Formula	Space group	System	Functional	Electron work function [eV]
Au1 Co1 In4(112̄0) surface	No. 166	film 6.8 angstroms in thickness	GGA-PBE	4.24